Calculated properties

At the level of a mean-field microkinetic model on r²SCAN+rVV10//rev-vdW-DF2 (worse than guessing on published processes), thermal ALD of HfSi on Si-terminated HfSi(210) (axes b < c < a) from HfCpCl3, then Si2H6 (doses: 10 Pa for 2 s then 100 Pa for 10 s, with 5 s purges) (remark: this model missed its lab check; the model has no sink for the precursor's carbon, so any that stays limits growth; no growth of HfSi, with solid SiC favoured; that may be false, as this functional puts deposition too far uphill) shows a net growth per cycle of hafnium at a deposition temperature of 100 °C of 0.00 atoms/nm², a net growth per cycle of silicon at a deposition temperature of 100 °C of 0.00 atoms/nm², a net growth per cycle of hafnium at a deposition temperature of 200 °C of 0.00 atoms/nm², a net growth per cycle of silicon at a deposition temperature of 200 °C of 0.00 atoms/nm², a net growth per cycle of hafnium at a deposition temperature of 300 °C of 0.00 atoms/nm² and a net growth per cycle of silicon at a deposition temperature of 300 °C of 0.00 atoms/nm².